orthorhombic Cs₃TaSe₂Po₂ [Fmm2]
functional: PBEsol+SOC
remark: doubtful: it includes the strain energy of another functional's geometry
formation energy: -0.8 eV per atom

monoclinic Sb₂SeSTe [Cc]
functional: vdW-DF3-opt1
formation energy: -0.2 eV per atom

Ca3Pd6Sn2Pb [C2/m]
functional: DFT (LDA)
remark: doubtful: it includes the strain energy of another functional's geometry
formation energy: -0.7 eV per atom

trigonal VSi₅C₆ [P3m1]
functional: MS-B86bl
formation energy: -0.1 eV per atom

CdHg4Se2Te3 [I-4m2]
functional: hybrid DFT (HSE06)
formation energy: -0.3 eV per atom

rhombohedral CaB₂GeO₆ [R-3]
functional: r²SCAN+rVV10
formation energy: -2.7 eV per atom

orthorhombic Mo₂RuNi [Pmmm]
functional: RPA@r²SCAN
formation energy: 0.1 eV per atom

tetragonal CsNaCdSe₂ [I-4m2]
functional: r²SCAN+D3(BJ)
formation energy: -1.2 eV per atom

tetragonal NbZn₂ [I4/mmm]
functional: DFT (PBEsol)
formation energy: -0.1 eV per atom

trigonal TlInRuH₆ [P312]
functional: RPA@r²SCAN
remark: doubtful: it includes the strain energy of another functional's geometry
formation energy: 0.1 eV per atom

orthorhombic Zn₃TeO₂ [Cmc2₁]
functional: DFT (PBEsol)
formation energy: -1.0 eV per atom

tetragonal ScNaTe₂ [P-42₁m]
functional: MS-B86bl
formation energy: -1.1 eV per atom

Ti3RuCd2 [P4/mmm]
functional: DFT (PBEsol)
formation energy: -0.2 eV per atom

rhombohedral MgScS₂ [R-3m]
functional: PET-OMAD-S (machine-learned potential)
formation energy: -1.7 eV per atom

trigonal SrAs₂O₆ [P-31m]
functional: DFT (r2SCAN)
formation energy: -1.9 eV per atom

orthorhombic Cd₇S₄Se₃ [Imm2]
functional: PET-MAD-S 1.6 (machine-learned potential)
formation energy: -0.8 eV per atom

rhombohedral Rb₂Li₂SrP₂ [R-3m]
functional: MACE-MPA-0 (machine-learned potential)
formation energy: -0.6 eV per atom

monoclinic Ti₃S₄Se₂ [Cm]
functional: hybrid DFT (HSE06)
remark: doubtful: it includes the strain energy of another functional's geometry
formation energy: -1.4 eV per atom

orthorhombic BaCaHgF₆ [Imm2]
functional: TM
formation energy: -3.2 eV per atom

rhombohedral Mg₃CdPd₆Si₂ [R3m]
functional: optB88-vdW
remark: doubtful: it includes the strain energy of another functional's geometry
formation energy: -0.6 eV per atom

cubic ZnAgRhH₆ [F-43m]
functional: DFT (r2SCAN)
formation energy: 0.1 eV per atom

rhombohedral In₂Al₂Sb₃As [R3m]
functional: PBEsol+SOC
formation energy: -0.1 eV per atom

CaCu2Zn2B [P4/mmm]
functional: TPSS
formation energy: 0.0 eV per atom

rhombohedral PbGeSi₃ [R3m]
functional: PET-OMat-S (machine-learned potential)
formation energy: 0.3 eV per atom

cubic Cd₂Si [Fm-3m]
functional: vdW-DF-C09
formation energy: 0.2 eV per atom

tetragonal ZrW₂Si₂ [P4/mbm]
functional: PET-OMAD-S (machine-learned potential)
formation energy: -0.3 eV per atom

monoclinic HgCdSn₂Se₄ [C2/m]
functional: hybrid DFT (HSE06)
remark: doubtful: it includes the strain energy of another functional's geometry
formation energy: -0.4 eV per atom

tetragonal CaAg₂SnTe₄ [I-42m]
functional: MS0
remark: doubtful: it includes the strain energy of another functional's geometry
formation energy: -0.5 eV per atom

monoclinic Ca₂CoNi₂ [C2/m]
functional: DFT (PBEsol)
remark: not the ground state
formation energy: 0.0 eV per atom

orthorhombic ScTiIr₂ [Cmmm]
functional: DFT (r2SCAN)
formation energy: -1.0 eV per atom

Sr5Mg [R32]
functional: MS-B86bl
remark: doubtful: it includes the strain energy of another functional's geometry
formation energy: 0.1 eV per atom

CaZn2GeSi [I-4m2]
functional: SevenNet-0 (machine-learned potential)
formation energy: -0.3 eV per atom